Simulation summary

fluorine-passivated Si(100)-2×1 surface with one fluorine atom on each dimer atom, etch step (*Si)2SiF2 + HCl(g) → (*Si)SiClF2 + *SiH (HCl breaking the Si-Si back bond; once the site has reacted with 1 F2), A_cell = 1.18 nm² by transition-state theory on HSE06-D3(BJ)//r2SCAN+rVV10 with a ωB97M-V cluster correction (remark: r2SCAN+rVV10 missed its lab check on barriers) => log10(r/s⁻¹) for barrier crossing per vacant site from the gas at 1 Torr and 25 °C -27.7, log10(r/s⁻¹) for barrier crossing per vacant site from the gas at 1 Torr and 250 °C -14.6, log10(r/s⁻¹) for barrier crossing per vacant site from the gas at 1 Torr and 600 °C -7.4, common logarithm of the rate coefficient in s⁻¹ for crossing the barrier from the adsorbed state at 25 °C -21.3, common logarithm of the rate coefficient in s⁻¹ for crossing the barrier from the adsorbed state at 250 °C -7.1